Formula & Symmetry & Case & Theory & Remark & Result \\
\hline
Bi1 Ga1 & F$\bar{4}$3m & same cell size and shape as GaSb & PBEsol & doubtful & DOS near E$_F$ (about ±0.2 eV) 0.069 states/eV per atom \\
Fe1 Ni3 Pd1 Pt3 & P$\bar{4}$m2 & - & r2SCAN & - & DOS near E$_F$ (about ±0.2 eV) 0.694 states/eV per atom; spin polarisation in the vicinity of the Fermi level -52.84 %; largest on-site spin moment 3.327 μ_B \\
Co1 Cu2 & P$\bar{3}$m1 & at p = 4 GPa & WC & - & DOS near E$_F$ (about ±0.2 eV) 0.766 states/eV per atom; average electron speed at the Fermi level 3.929 10⁵ m/s; spin polarisation in the vicinity of the Fermi level -52.72 %; largest on-site spin moment 1.478 μ_B \\
Cu2ZnSnO4 & P-3m1 & -1.6% biaxial strain in the (0001) plane & PBEsol & doubtful & DOS near E$_F$ (about ±0.2 eV) 0.445 states/eV per atom; energy difference ΔE with respect to the unstrained lattice 3.207 meV atom⁻¹ \\